Within r2SCAN meta-GGA, indium-doped wurtzite GaN (33.3% of cation sites) (stress-free, one quasi-random Ga32In16N48 cell, uniform polarization reversal through the layered hexagonal structure) (remark: the same calculation in r2SCAN+rVV10 missed its lab check; real films switch at far lower fields) is found to have an intrinsic coercive field from the path's steepest slope (forward) of 35.1 MV/cm and an intrinsic coercive field from the path's steepest slope (backward) of 35.5 MV/cm.